Q: What does HSE06 give for Ag₄NaF₅ in #139?
A: The computed band gap is 1.54 eV.

Task: estimate the HSE06 result for Hf₂Y₂Sr₂O₉ in #165.
Answer: computed band gap 5.52 eV

Q: What does HSE06 give for AlKRb₂P₂ in #72?
A: The computed band gap is 1.64 eV.

Q: What does HSE06 give for SnIn₂Te in #160?
A: The computed band gap is 0.00 eV.

Q: What does HSE06 give for Ta₂SrBa₃O₉ in #164?
A: The computed band gap is 5.05 eV.

Task: estimate the an optimally tuned hybrid with spin-orbit coupling result for In2SeS in P3m1.
Answer: computed band gap 1.31 eV

Task: estimate the r²SCAN result for RhSbSe in #198.
Answer: computed band gap 0.88 eV

Q: What does r2SCANh give for Mo₈GaCa₇O₃₂ in #1?
A: The computed band gap is 1.33 eV.

Task: estimate the r2SCAN+rVV10 result for Bi₃In₃La₂ in #47.
Answer: computed band gap 0.00 eV

Task: estimate the HSE06 result for Ge₅Te₄Se in #44.
Answer: computed band gap 0.66 eV

Task: estimate the HSE06 result for BaNO₃Cl in #62.
Answer: computed band gap 4.82 eV

Task: estimate the r2SCANh result for Nb₈Sn₇CdO₂₈ in #5.
Answer: computed band gap 2.84 eV

Task: estimate the DD-r2SCANH with spin-orbit coupling result for YRb₃O₃ in #12.
Answer: computed band gap 5.19 eV

Q: What does HSE06 give for BaLiSb in #194?
A: The computed band gap is 1.26 eV.

Q: What does G0W0 with spin-orbit coupling give for BiCaLi in #62?
A: The computed band gap is 0.99 eV.

Q: What does HSEsol give for Pd₄SrCs₇I₂₄ in #42?
A: The computed band gap is 0.00 eV.

Q: What does G0W0 with spin-orbit coupling give for Mg₂BaSi₂O₇ in #15?
A: The computed band gap is 7.96 eV.

Q: What does HSE06 give for Mg₂NCl in #166?
A: The computed band gap is 3.71 eV.

Task: estimate the HSE06 result for Cs₃OI in #194.
Answer: computed band gap 2.94 eV

Task: estimate the HSE06 result for γ-In₂Se₃.
Answer: computed band gap 1.98 eV
As measured, it has a band gap of 1.81 eV (γ).

Q: What does DD-r2SCANH with spin-orbit coupling give for Ca2Ge7O16 in P-4b2?
A: The computed band gap is 6.73 eV.
Experiment gives it an optical gap of 5.5 eV (powder, diffuse reflectance).

Task: estimate the HSE06 result for In₄CdP₄S in #160.
Answer: computed band gap 1.24 eV

Task: estimate the G0W0 with spin-orbit coupling result for Cd₄Se₃S in #215.
Answer: computed band gap 1.73 eV

Q: What does r2SCAN+rVV10 give for Sn₇HfAg₁₆Te₁₆Se₈ in #6?
A: The computed band gap is 0.21 eV.

Task: estimate the HSE06 result for CuGa5Se8 in C2.
Answer: computed band gap 1.35 eV

Q: What does an optimally tuned hybrid with spin-orbit coupling give for Hf2ON2 in P1?
A: The computed band gap is 3.15 eV.

Q: What does HSE06 give for Y6Bi17NbO36 in P1?
A: The computed band gap is 1.66 eV.

Q: What does HSE06 give for Na3BrCl2 in P-3m1?
A: The computed band gap is 5.53 eV.

Task: estimate the r2SCANh result for Cu₃SbSe₄ in #31.
Answer: computed band gap 0.00 eV
In experiments on Cu3SbSe4 (I-42m), the band gap is 0.31 eV (298 K).

Q: What does HSE06 give for In2O3 in Pbcn?
A: The computed band gap is 2.53 eV.
In experiments on In2O3 (bixbyite), the band gap is 2.7 eV (approximate, at zone centre, ARPES).

Task: estimate the r²SCAN result for Rb₂GeSe₃ in #12.
Answer: computed band gap 1.86 eV

Q: What does DD-RSH-CAM with spin-orbit coupling give for CdSiN₂ in #33?
A: The computed band gap is 3.26 eV.